Boltzmann equation in r²SCAN run on zinc-blende ZnO, temperature: 700 finished: mean width of the phonons, as a share of their frequency, at 700 K by the Boltzmann equation in r2SCAN = 2.32 %